Calculated properties

monoclinic titanium orthosilicate [C2, #5], Nb_Ti, 1 of 6 replaced by HSE → theoretical largest E_g near the Fermi energy 4.267 eV, theoretical gap between the highest occupied and lowest unoccupied levels 1.326 eV, cell spin magnetic moment 1 Bohr magnetons, max. atomic spin moment m_s 0.326 Bohr magnetons
monoclinic Al2 As1 Ga3 Sb4(010) surface [Cm, #8], slab thickness = 8.6 Å by DFT-LDA → electron affinity 4.18 eV
GeSi3 [Pm] by GGA-PBEsol → unit-cell parameter a 6.736 Å, unit cell dimension b 3.890 Å, lattice constant c 9.508 Å
orthorhombic S1 Se1 Te4 Zn6 [C222, #21] by GGA-PBE → CBM effective mass 0.09 m_0
In2PSb [R3m] by PET-OMAD-S (machine-learned potential) → atomic volume 29.8 Å³ per atom
monoclinic Mg2 O3 Zn1(100) surface [C2/m, #12], slab thickness = 6.4 Å by HSE06@PBE → theoretical E_g^dir 4.072 eV
orthorhombic lithium chloride [Immm, #71], neutral Li_i, +1.6% biaxial strain in the (110) plane, 32-atom supercell by TPSS → cell spin magnetic moment 1 Bohr magnetons, max. atomic spin moment m_s 0.039 Bohr magnetons
rhombohedral Al2 N1 P1 [R3m, #160], S_P, S doping level: 25% by GGA-PBE → unit-cell parameter a 3.460 Å, lattice constant c 17.58 Å, per-atom volume change ΔV/V_0 -0.766 %
rhombohedral ordered Na0.5K0.5Cl(11-20) surface [R-3m, #166], slab thickness = 4.3 Å by HSE06@PBE → theoretical E_g^dir 5.817 eV
tetragonal ordered Al0.5In0.5(101) surface [P4/mmm, #123], slab thickness = 10.3 Å by GGA-PBE → work function 3.85 eV
rhombohedral C1 O1 Y2 [R-3m, #166] by r²SCAN → ΔE_f -1.99 eV per atom
orthorhombic C1 Hf3 N1 Zr1(010) surface [Amm2, #38], slab thickness = 7.5 Å by GGA-PBE (remark: doubtful: it includes the strain energy of another functional's geometry) → surface energy 2.23 J/m²
orthorhombic Ge1 Hf2 O8 Si1 [Immm, #71] by SCAN → direction-averaged hole mass m_h (harmonic mean) 1.693 m_0
tetragonal lithium metagallate [P4_12_12, #92] by DFT-LDA → CBM effective mass 0.40 m_0
CdZn3SO3 [Pm], Ag substituting for Cd, under +1.5% of biaxial strain in the (001) plane (on the ordered crystal's own axes), 1 in 4 by PET-OMat-S (machine-learned potential) → substitution energy 2.05 eV
cubic Cd1 In4 O8 Zn1 [F-43m, #216] by GGA-PBE → bulk modulus B_0 129 GPa